Calculated properties

Compound  Symmetry  Functional  g(EF) [per eV per atom]
Ni2CoSi  P21/m  r²SCAN  0.77
Ti5MoGa3  P6_3/mcm  r²SCAN  0.63
Mn2Cu  P-1  r²SCAN  0.36
Sc2Mg3Au2Zn  P-4m2  r²SCAN  0.47